Calculated properties

Calculations on C_O–Ga_Hf in ordered Hf0.5Zr0.5O2 [Pc] (polar orthorhombic phase, Hf and Zr in alternate (001) planes, charge +3, at a 3-fold site of O, C1 symmetry, local vibrational mode: the highest of 4) with r2SCAN meta-GGA (remark: the structure may be metastable in r2SCAN) yield a proportion of the vibrational mode's kinetic energy localised on the carbon of the defect of 0.76, a squared amplitude of the normalised mass-weighted eigenvector on one O atom at a distance of 1.40 Å from the defect C of 0.10, a squared amplitude of the normalised mass-weighted eigenvector on one O atom at a distance of 1.43 Å from the defect C of 0.07 and a squared amplitude of the normalised mass-weighted eigenvector on one O atom at a distance of 1.44 Å from the defect C of 0.04.
Calculations on B_Si–Zr_Si in α-quartz SiO2 [P3_221] (defect charge 0, electron spin 1/2, point symmetry ~C1) with HSE06 hybrid DFT yield a total boron spin population of -0.01 electrons, a total oxygen spin population of 1.01 electrons, a total silicon spin population of 0.00 electrons and a total zirconium spin population of 0.00 electrons.
With HSE06-D3(BJ)//r²SCAN+rVV10, we obtain for the etch step H(g) → H (on its neighbour Si), with the surface's Ge-Si parted (the first reaction of H• near the Ge-Si dimer bond of (*Si)2(*SiH)GeH) on Si0.5Ge0.5(100)-2×1 capped with one H per dimer atom (near the site: one Si atom starts bonded to H at 1.49, Ge at 2.38, Ge at 2.39, Ge at 2.44 Å, 1.22 nm² cell) (remark: not checked against measurements; one random arrangement of the alloy) a reaction energy from the separated reactants to the product of -1.12 eV.
With r²SCAN molecular dynamics, we obtain for one impact of a neutral 15 eV Ar atom on clean MgO(100) surface (normal incidence, aimed 0.1 Å from the highest atom (O), path passing 0.09 Å from O at the top and 0.10 Å from Mg 2.1 Å below the top, slab at 0 K, depth below the host's highest atom (negative above)) (remark: the total energy wasn't well conserved; one trajectory, not a mean) a kinetic energy (KE) of the substrate atoms at a simulation time of 1.3 fs of 0.00 eV, a kinetic energy (KE) of the substrate atoms at a simulation time of 8.9 fs of 0.00 eV, a kinetic energy (KE) of the substrate atoms at a simulation time of 16.7 fs of 0.04 eV, a kinetic energy (KE) of the substrate atoms at a simulation time of 25.2 fs of 1.62 eV, a kinetic energy (KE) of the substrate atoms at a simulation time of 27.3 fs of 2.69 eV and a kinetic energy (KE) of the substrate atoms at a simulation time of 52.2 fs of 4.39 eV.
Calculations on the reaction Si3H8* → SiH3SiHSiH3* + H* on Si-terminated PtSi(011) (axes b < a < c) precovered with 3.8 CH3 per nm² (periodic surface cell of 1.58 square nanometres) with optB88-vdW//rev-vdW-DF2 (remark: the same calculation in rev-vdW-DF2 missed its lab check on clean surfaces' barriers) yield a forward activation barrier from the adsorbed reactant of 0.27 eV, a reverse activation barrier from the separately adsorbed products of 1.53 eV, a transition-state energy relative to the gas-phase reactant of -0.41 eV and a coverage-induced shift of the transition-state energy from its clean-surface value, both relative to the gas phase of -0.03 eV.
Calculations on a Ga atom (bonded to 5 O; 3.73 Å from the defect) at interstitial H (charge -1; as H on metal; nearest metals Ga at 1.6 Å, Zn at 2.7 Å, Ga at 3.1 Å, Ga at 3.2 Å and Zn at 3.3 Å) in a-InGaZnO (In:Ga:Zn = 1:4:1) with r2SCAN meta-GGA (remark: not checked against measurements; a learned potential made the glass; usually not the lowest form at this charge; without the cell's charged background, about 0.2 eV higher per unit of positive charge; with the core hole its sign may differ) yield an initial-state Ga 1s core-level binding energy shift relative to the Ga average in the defect-free film of 0.03 eV and an initial-state Ga 1s core-level binding energy shift relative to the same atom in the defect-free structure of 0.00 eV.
With HSE06 hybrid DFT, we obtain for the Cr_Ti defect in rutile TiO2 (charge 0, spin 1, about C2 symmetry, nucleus: Ti with 6 O at 1.90 to 2.01 Å, 2.93 Å from the atom with the most spin, mean of 2 alike) (remark: hardly checked against measurements for such a metal) a smallest-magnitude principal value of the ⁴⁷Ti hyperfine tensor of -2.45 MHz, a principal value of A(⁴⁷Ti) with the second-largest magnitude of -2.79 MHz, a ⁴⁷Ti hyperfine matrix eigenvalue with the largest absolute value of -3.33 MHz and an a_iso^core(⁴⁷Ti) of 0.16 MHz.
With HSE06-D3(BJ)//r²SCAN+rVV10, we obtain for the reaction GaEt3 → GaEt2* + Et* (dissociative adsorption) on bare monoclinic HfO2(-111) (1.31 nm² cell) (remark: r2SCAN+rVV10 missed its lab check on barriers; a lower path may exist) an activation energy from the adsorbed state of 0.50 eV, a transition state energy with respect to the isolated reactants of -1.52 eV, an energy barrier of the reverse step of 0.03 eV and an energetic span δE, max(E_j − E_i) with state j after state i of 0.50 eV.
With r²SCAN-D4//ωB97X-D3(BJ), we obtain for the reactant adduct in the vapor-phase protolysis step Nb(OH)F4 + H2O → Nb(OH)2F3 + HF (in the singlet electronic state) (remark: not checked against measurements) a relative enthalpy at 298 K (vs. separated reactants) of -74.5 kJ/mol.
With r²SCAN with semicore states, we obtain for an O atom (bonded to 3 In and 1 Ga at 1.93 to 2.29 Å) in a-InGaO (In:Ga = 1:2) (defect-free, melt-quenched sample 3) (remark: such values missed their lab check; a learned potential made the glass) a C_Q(¹⁷O) of 2.30 MHz.
With transition-state theory on PBEsol with r²SCAN+rVV10's prefactor, we obtain for an individual Pd atom on the (100) surface of Au (remark: the same calculation in r2SCAN+rVV10 missed its lab check on barriers; the prefactor is assumed, and may be tenfold off) an exchange frequency per pathway with a surface atom at 25 °C of 270000 s⁻¹, an exchange frequency per pathway with a surface atom at 100 °C of 7e+06 s⁻¹, an exchange frequency per pathway with a surface atom at 250 °C of 2.9e+08 s⁻¹ and an exchange frequency per pathway with a surface atom at 400 °C of 2.3e+09 s⁻¹.
Calculations on Ge_Al–Si_Al in α-Al2O3 (charge +1, spin 1/2, about C1 symmetry, nucleus: Al with 6 O at 1.84 to 2.00 Å, 3.43 Å from the atom with the most spin) with DD-PBE0 on HSE06 geometries (remark: this charge is never the stable one; the isotropic part lacks core polarization) yield an isotropic component of the aluminum-27 hyperfine interaction of 6.68 MHz and a ²⁷Al dipolar hyperfine coupling b (A_∥ = a_iso + 2b) of 0.96 MHz.
With harmonic transition-state theory on optB88-vdW//rev-vdW-DF2, we obtain for hydrogen transfer from SiH2Cl* to the Sc/Si-terminated ScSi(010) surface (c < a < b axis convention) to give SiHCl* and H* (remark: the same calculation in rev-vdW-DF2 missed its lab check on barriers; the barrier may be far too high, as the top wasn't joined to the reactant; no saddle, as the path falls straight to the products) a log₁₀ of the forward rate constant k_f (s⁻¹) at 200 °C of 7.2, a log₁₀ of the forward rate constant k_f (s⁻¹) at 300 °C of 8.1 and a log₁₀ of the forward rate constant k_f (s⁻¹) at 400 °C of 8.7.
With LAK on r²SCAN geometries, we obtain for InGaZnO4 (R3m) containing 3.1×10²¹ cm⁻³ of Ti_Zn defects (25% of Zn sites) (Ga/Zn layer-ordered crystal, periodic neutral dopants on C_s sites, pristine r2SCAN cell, no SOC) (remark: not checked against measurements; another form is close in energy, and other methods may prefer it) a penetration of the Fermi level into the rigid conduction band of the undoped host filled with as many electrons of 1.952 eV and a Fermi-level DOS of the undoped crystal in the rigid-band approximation (RBA) at the same electron density n of 3.4e+21 per eV per cm³.
Calculations on the reaction SiCl2(g) + CH3* → CH2(SiHCl2)* (insertion in a surface bond) at a surface Si atom on otherwise H-covered 4H-SiC(11-20) (a neighbouring C bears H, 1.07 nm² cell) with r²SCAN+rVV10 yield a ZPE correction to the activation energy relative to the adsorbed state of -0.11 eV, a zero-point vibrational energy (ZPVE) correction to the transition state energy with respect to the isolated reactants of -0.08 eV, a ZPE correction to the pre-reaction adsorption energy of 0.03 eV and a ZPE(product) − ZPE(separated reactants) of 0.01 eV.
Calculations on a freestanding ZnO thin film with (0001) orientation and 6 cation layers derived from the wurtzite structure (P63mc) (2×2 supercell, 1 Cl⁻ adsorbed on the positive surface and as many H⁺ on the negative surface per 36 Å² cell) with r²SCAN+rVV10 (remark: not checked against measurements) yield an average Bader charge on the cations of cation plane 1, counting from the surface with positive polarization charge of 1.24 e, an average Bader charge on the cations of cation plane 2, counting from the surface with positive polarization charge of 1.26 e, an average Bader charge on the cations of cation plane 3, counting from the surface with positive polarization charge of 1.27 e, an average Bader charge on the cations of cation plane 4, counting from the surface with positive polarization charge of 1.27 e, an average Bader charge on the cations of cation plane 5, counting from the surface with positive polarization charge of 1.27 e and an average Bader charge on the cations of cation plane 6, counting from the surface with positive polarization charge of 1.29 e.